With r²SCAN, we obtain for Au₃Ca₈Pd₂ (space group Cmmm) an absorption cross section per unit volume of a small sphere in water from 400 to 700 nm of 49 μm²/μm³ and an absorption cross section per unit volume of a small sphere in water from 700 to 1350 nm of 4.8 μm²/μm³.

With r²SCAN, we obtain for Li2AuCd2 (space group C2/m) an orbital-resolved DOS at EF for Au 5d (eV⁻¹ per Au atom) of 0.043 and an orbital-resolved DOS at EF for Cd 4d (eV⁻¹ per Cd atom) of 0.006.

Calculations on Ga₂GeSe (space group I-42d) with r²SCAN yield a magnitude of CQ(Ge) of 2.77 MHz, a highest pure quadrupole resonance frequency of germanium of 0.462 MHz, an electric field gradient Vzz at Se of 0.78 ×10²¹ V/m² and a selenium electric field gradient (EFG) asymmetry parameter of 0.00.

Calculations on NaTlCa2Br6 (space group R3) with r2SCAN+rVV10 shifted to the HSE06 gap yield a real part of the refractive index at 589 nm with the electric field perpendicular to c of 1.88 and a nc(589 nm) of 1.85.

With r²SCAN, we obtain for KO₃PdSm (space group C2/m) (remark: 4f levels left out) a dE_g/dP of 6.5 meV/GPa, a theoretical volumetric deformation potential of the energy gap of -0.47 eV, a theoretical aV (lowest direct gap) of -0.83 eV and a bulk modulus −V(∂P/∂V) of 72.4 GPa.

With r2SCAN+rVV10, we obtain for AsLa₄S₃ (space group I4/mmm) a dip position in the reflection spectrum of 610 nm and a reflectivity at the dip of 9 %.

Calculations on Ba₂Pt₆SbSi (space group C2/m) with r²SCAN yield a volume per atom of 22.5 Å³/atom.

With r²SCAN, we obtain for CaNb2Ru3 (space group P4/mmm) a magnitude of CQ(Nb) of 13.1 MHz and a highest pure quadrupole resonance frequency of niobium of 2.18 MHz.